{"compound": "NaAg₂SbS₃", "space_group": "Cc", "method": "r2SCAN+rVV10", "net magnetic moment μ [μB/atom]": 0.0}